First-principles data

phonons alone in PBEsol, at 300 K run on ZrSiPo (No. 129) finished: electron MFP at 300 K = 11.9 nm
phonons alone in PBEsol, at 300 K run on YThP2 (P4/mmm) finished: electron MFP at 300 K = 13.1 nm
phonons alone in PBEsol, at 300 K run on rocksalt indium monoselenide (No. 225) finished: electron MFP at 300 K = 3.0 nm
phonons alone in r²SCAN, at 300 K run on TaMoTc2 (No. 225) finished: electron MFP at 300 K = 4.6 nm
phonons alone in PBEsol, at 300 K run on YSn (No. 63) finished: electron MFP at 300 K = 8.1 nm
phonons alone in PBEsol, at 300 K run on Lu3SnC (No. 221) finished: electron MFP at 300 K = 8.3 nm
phonons alone in PBEsol, at 300 K run on tantalum carbide (TaC) (No. 194) finished: electron MFP at 300 K = 8.5 nm
phonons alone in PBEsol, at 300 K run on lanthanum nickel carbide (LaNiC2) (No. 9) finished: electron MFP at 300 K = 3.3 nm